{"formula": "clean Si₀.₅Ge₀.₅(001)-(2×1)", "case": "reaction SiH3CH3(g) → SiH2CH3* + H* (dissociative adsorption) at the two atoms of one dimer (bare Si and bare Si), slab model with a 2.46 nm² lateral cell", "xc": "HSE06-D3(BJ)//r2SCAN+rVV10", "remark": "not checked against measurements; one random arrangement of the alloy", "adsorption energy before reaction (negative if bound) [eV]": -0.61, "reaction energy (from the separated reactants to the product) [eV]": -2.33}